Computed values

r2SCAN+rVV10 run on a-SiO2 (4.1 OH/nm²), reaction O-H* + RuCpEt(CO)2 → O-RuEt(CO)2* + CpH (RuCpEt(CO)2 = dicarbonyl(cyclopentadienyl)(ethyl)ruthenium) at a full inhibitor layer of acetic acid (bound by AcOH + OH* → C2H3O2* + H2O; 3.4 per nm²), less one molecule per cell,, 1.45 nm² periodic slab model (remark: one patch of a glass that a learned potential made; the slab has a lower form) finished: transition-state H–C distance (reacting atoms) = 1.46 Å, transition-state Ru–O distance (reacting atoms) = 2.20 Å, transition-state O–H distance (reacting atoms) = 1.18 Å, reacting ruthenium–carbon distance at the transition state, shortest of 5 = 2.50 Å, reacting ruthenium–carbon distance at the transition state, longest of 5 = 3.78 Å
transition-state theory on optB88-vdW//r2SCAN+rVV10 run on m-HfO2(-111) with surface hydroxyls present as bridging OH (2.3 nm⁻²) and terminal OH (2.3 nm⁻²), reaction Mo(CO)6 → Mo(CO)5* + CO, at a gas pressure of 10 Pa, in a 1.31 nm² simulation cell (remark: r2SCAN+rVV10 missed its lab check on sticking probabilities; with estimated vibrations) finished: base-10 logarithm of the per-site net rate in s⁻¹ at 150 °C, assuming no competing reactions = -5.8, base-10 logarithm of the per-site net rate in s⁻¹ at 250 °C, assuming no competing reactions = -4.8, base-10 logarithm of the per-site net rate in s⁻¹ at 350 °C, assuming no competing reactions = -4.0, base-10 logarithm of the per-site net rate in s⁻¹ at 450 °C, assuming no competing reactions = -3.5